Computed values

When Au_Si in alpha-quartz silicon(IV) oxide (defect charge of -1) is calculated with r2SCAN meta-GGA (remark: such values missed their lab check), the initial-state chemical shift of the oxygen 1s binding energy for one atom 1.0 Å from the centre of the defect, referenced to the perfect lattice is -1.45 eV, the initial-state ΔEB(O 1s), defective minus perfect crystal, for a single atom 2.3 Å from the defect centre (lower signed value of 2 site types there) is -1.54 eV, the initial-state O 1s core-level binding energy shift relative to the pristine crystal for an atom 2.3 Å from the defect center (higher value of 2 inequivalent site types at that distance) is -1.48 eV, the initial-state chemical shift of the oxygen 1s binding energy for one atom 2.8 Å from the centre of the defect, referenced to the perfect lattice is -0.71 eV, the initial-state chemical shift of the oxygen 1s binding energy for one atom 2.9 Å from the centre of the defect, referenced to the perfect lattice is -1.66 eV and the initial-state ΔEB(O 1s), defective minus perfect crystal, for a single atom 3.1 Å from the defect centre (lower signed value of 2 site types there) is -0.98 eV.

When Ga_Zr in m-zirconium(IV) oxide (defect charge of -1) is calculated with r2SCAN meta-GGA (remark: such values missed their lab check), the initial-state chemical shift of the oxygen 1s binding energy for one atom 2.7 Å from the centre of the defect, referenced to the perfect lattice is -0.75 eV, the initial-state chemical shift of the oxygen 1s binding energy for one atom 3.6 Å from the centre of the defect, referenced to the perfect lattice is -0.19 eV and the initial-state chemical shift of the oxygen 1s binding energy for one atom 3.7 Å from the centre of the defect, referenced to the perfect lattice is -0.12 eV.

When the F_O–V_O center in HfZrO4 (hafnium zirconate) [Pc] (polar orthorhombic polymorph, Hf/Zr ordered in alternate (001) layers, net charge -3, O sites with coordination shells [2 × Hf at 2.04–2.13 Å + 1 × Zr at 2.17 Å] and [2 × Zr at 2.04–2.16 Å + 1 × Hf at 2.13 Å]) is calculated with r2SCAN meta-GGA (remark: such values missed their lab check), the initial-state chemical shift of the oxygen 1s binding energy for one atom 3.9 Å from the centre of the defect, referenced to the perfect lattice is -0.28 eV, the initial-state chemical shift of the oxygen 1s binding energy for one atom 4.2 Å from the centre of the defect, referenced to the perfect lattice is -0.42 eV, the initial-state chemical shift of the oxygen 1s binding energy for one atom 4.5 Å from the centre of the defect, referenced to the perfect lattice is -0.29 eV and the initial-state chemical shift of the oxygen 1s binding energy for one atom 5.2 Å from the centre of the defect, referenced to the perfect lattice is -0.80 eV.

We ran r2SCAN meta-GGA on S on O's site next to interstitial N in monoclinic HfO2 [P21/c] (charge -3, on the O site with 3 Hf at 2.04 to 2.14 Å) (remark: such values missed their lab check) and found that its initial-state chemical shift of the oxygen 1s binding energy for one atom 2.2 Å from the centre of the defect, referenced to the perfect lattice is -0.70 eV, its initial-state ΔEB(O 1s), defective minus perfect crystal, for a single atom 2.6 Å from the defect centre (lower signed value of 2 site types there) is -1.40 eV, its initial-state O 1s core-level binding energy shift relative to the pristine crystal for an atom 2.6 Å from the defect center (higher value of 2 inequivalent site types at that distance) is -0.55 eV, its initial-state chemical shift of the oxygen 1s binding energy for one atom 2.7 Å from the centre of the defect, referenced to the perfect lattice is -0.54 eV, its initial-state chemical shift of the oxygen 1s binding energy for one atom 3.9 Å from the centre of the defect, referenced to the perfect lattice is -0.71 eV and its initial-state chemical shift of the oxygen 1s binding energy for one atom 4.0 Å from the centre of the defect, referenced to the perfect lattice is -0.79 eV.

When the Si_In–Si_In center in cubic diindium trioxide (q = +2, 6-fold coordinated In site, host In–O bond lengths 2.13–2.23 Å) is calculated with r2SCAN meta-GGA (remark: such values missed their lab check), the initial-state chemical shift of the oxygen 1s binding energy for one atom 3.2 Å from the centre of the defect, referenced to the perfect lattice is -0.07 eV, the average change in oxygen 1s binding energy from its perfect-crystal value for 2 atoms 3.4 Å from the defect center (initial-state approximation) is 0.89 eV, the initial-state chemical shift of the oxygen 1s binding energy for one atom 3.5 Å from the centre of the defect, referenced to the perfect lattice is 0.93 eV and the initial-state chemical shift of the oxygen 1s binding energy for one atom 4.3 Å from the centre of the defect, referenced to the perfect lattice is -0.14 eV.

We ran r2SCAN meta-GGA on the N_O–V_O center in argutite (germanium(IV) oxide) (defect charge of -1) (remark: such values missed their lab check) and found that its initial-state chemical shift of the oxygen 1s binding energy for one atom 3.4 Å from the centre of the defect, referenced to the perfect lattice is -0.27 eV, its initial-state chemical shift of the oxygen 1s binding energy for one atom 3.6 Å from the centre of the defect, referenced to the perfect lattice is -0.62 eV and its initial-state chemical shift of the oxygen 1s binding energy for one atom 3.9 Å from the centre of the defect, referenced to the perfect lattice is -0.27 eV.

When Te_O in monoclinic gallium sesquioxide (q = 0, 3-fold coordinated O site, host O–Ga bond lengths 1.84–1.94 Å) is calculated with r2SCAN meta-GGA (remark: such values missed their lab check), the initial-state chemical shift of the oxygen 1s binding energy for one atom 4.3 Å from the centre of the defect, referenced to the perfect lattice is 0.19 eV.

We ran r2SCAN meta-GGA on a vacancy of O next to interstitial H in α-Al2O3 [R-3c] (charge +1) (remark: such values missed their lab check; the H fills the vacancy) and found that its average change in oxygen 1s binding energy from its perfect-crystal value for 2 atoms 2.5 Å from the defect center (initial-state approximation) is 0.70 eV, its average change in oxygen 1s binding energy from its perfect-crystal value for 2 atoms 2.6 Å from the defect center (initial-state approximation) is 0.64 eV, its average change in oxygen 1s binding energy from its perfect-crystal value for 4 atoms 2.7 Å from the defect center (initial-state approximation) is 0.50 eV and its average change in oxygen 1s binding energy from its perfect-crystal value for 3 atoms 2.8 Å from the defect center (initial-state approximation) is 0.43 eV.

We ran r2SCAN meta-GGA on the V_In–V_O center in InGaZnO4 (indium gallium zinc oxide) [P2/m] (row-wise Ga–Zn order, net charge -1, O-site neighbours: 1 Zn at 1.98 Å and 3 In at 2.15–2.17 Å, In-site neighbours: 6 O at 2.15–2.21 Å) (remark: such values missed their lab check) and found that its initial-state chemical shift of the oxygen 1s binding energy for one atom 3.6 Å from the centre of the defect, referenced to the perfect lattice is -0.21 eV and its initial-state chemical shift of the oxygen 1s binding energy for one atom 3.7 Å from the centre of the defect, referenced to the perfect lattice is -0.13 eV.

We ran r2SCAN meta-GGA on the F_O–V_Y center in cubic yttrium sesquioxide (defect charge -2, at the Y position coordinated by 6 oxygen atoms at 2.28 Å) (remark: such values missed their lab check) and found that its initial-state chemical shift of the oxygen 1s binding energy for one atom 2.6 Å from the centre of the defect, referenced to the perfect lattice is -1.13 eV, its initial-state chemical shift of the oxygen 1s binding energy for one atom 2.7 Å from the centre of the defect, referenced to the perfect lattice is -1.14 eV, its average change in oxygen 1s binding energy from its perfect-crystal value for 2 atoms 3.1 Å from the defect center (initial-state approximation) is -1.25 eV, its initial-state ΔEB(O 1s), defective minus perfect crystal, for a single atom 3.4 Å from the defect centre (lower signed value of 2 site types there) is -0.40 eV, its initial-state O 1s core-level binding energy shift relative to the pristine crystal for an atom 3.4 Å from the defect center (higher value of 2 inequivalent site types at that distance) is -0.32 eV and its initial-state ΔEB(O 1s), defective minus perfect crystal, for a single atom 3.7 Å from the defect centre (lower signed value of 2 site types there) is -0.51 eV.

We ran r2SCAN meta-GGA on Sc_Ti in anatase (titanium(IV) oxide) (defect charge of -1) (remark: such values missed their lab check) and found that its average change in oxygen 1s binding energy from its perfect-crystal value for 4 atoms 2.0 Å from the defect center (initial-state approximation) is -0.28 eV, its average change in oxygen 1s binding energy from its perfect-crystal value for 2 atoms 2.1 Å from the defect center (initial-state approximation) is -0.31 eV and its initial-state chemical shift of the oxygen 1s binding energy for one atom 3.9 Å from the centre of the defect, referenced to the perfect lattice is -0.07 eV.

When Sb on Si's site in Si2N2O [Cmc21] (charge +1) is calculated with r2SCAN meta-GGA (remark: such values missed their lab check), the initial-state chemical shift of the oxygen 1s binding energy for one atom 1.9 Å from the centre of the defect, referenced to the perfect lattice is 1.56 eV, the average change in nitrogen 1s binding energy from its perfect-crystal value for 3 atoms 1.9 Å from the defect center (initial-state approximation) is 1.61 eV, the average change in nitrogen 1s binding energy from its perfect-crystal value for 2 atoms 3.2 Å from the defect center (initial-state approximation) is 0.88 eV, the initial-state chemical shift of the oxygen 1s binding energy for one atom 3.3 Å from the centre of the defect, referenced to the perfect lattice is 0.79 eV and the initial-state chemical shift of the nitrogen 1s binding energy for one atom 3.5 Å from the centre of the defect, referenced to the perfect lattice is 0.77 eV.